Calculated properties

Ni$_{3}$In$_{2}$ in No. 194 | r2SCAN | calculated band gap E$_{g}$: 0.00 eV
Ta$_{6}$SnAu in No. 200 | r2SCAN | calculated band gap E$_{g}$: 0.00 eV
(101)-oriented Y$_{2}$SiSe surface in No. 141, 10.3 Å film | r2SCAN | calculated band gap E$_{g}$: 0.00 eV
KRbSe$_{2}$O$_{8}$F$_{2}$ in No. 1 | r2SCAN0 | calculated band gap E$_{g}$: 6.49 eV
Al$_{2}$Si$_{2}$TeSe in No. 10 | MS2 | calculated band gap E$_{g}$: 1.39 eV
MnNi3Ga in C2/c, (010) surface, 12.9 Å film | HSE06 | calculated band gap E$_{g}$: 0.00 eV
In5As2Sb3 in Cm, (010) surface, 9.0 Å film | HSE12 | calculated band gap E$_{g}$: 1.54 eV; vs measured: bulk InAs0.4Sb0.6 (alloy, F-43m): optical gap = 0.1 eV (298 K, approximate composition of gap minimum; may be raised by Moss-Burstein shift, optical absorption)
(110)-oriented Ti$_{3}$PN surface in No. 63, 9.1 Å film | LDA | calculated band gap E$_{g}$: 0.00 eV
ZrTiAs2 in R3m | PBEsol | calculated band gap E$_{g}$: 0.00 eV
(100)-oriented ZrTa$_{2}$N surface in No. 129, 6.6 Å film | HSE06 | calculated band gap E$_{g}$: 0.00 eV
GaAlAs2 in Imm2, (100) surface, 3.7 Å film | PBEsol | calculated band gap E$_{g}$: 0.00 eV
(11$\bar{2}$0)-oriented Ni$_{2}$CuAl$_{2}$ surface in No. 156, 5.9 Å film | vdW-DF2 | calculated band gap E$_{g}$: 0.00 eV
Na2Cu2ZrS4 in C2/m, (010) surface, 3.7 Å film | HSE06 | calculated band gap E$_{g}$: 3.22 eV
Sc$_{3}$UCu$_{8}$Si$_{8}$ in No. 107 | PBEsol | calculated band gap E$_{g}$: 0.00 eV
ScAgCrWO$_{8}$ in No. 119 | MS0 | calculated band gap E$_{g}$: 0.67 eV
(11$\bar{2}$0)-oriented Ti$_{4}$SiC$_{2}$Sb surface in No. 187, 6.2 Å film | optPBE-vdW | calculated band gap E$_{g}$: 0.00 eV